Simulation summary

a mean-field microkinetic model on r2SCAN+rVV10//rev-vdW-DF2 (worse than guessing on published processes) predicts that thermal ALD cycle RuOF4/purge/1,3-cyclohexadiene/purge for Ru growth on Ru(0001) (doses: 10 Pa for 2 s then 100 Pa for 10 s, with 5 s purges, chd: 1,3-cyclohexadiene) (remark: this model missed its lab check; no growth of Ru; that may be false, as this functional puts deposition too far uphill) has a net Ru GPC at 100 °C of 0.00 atoms/nm².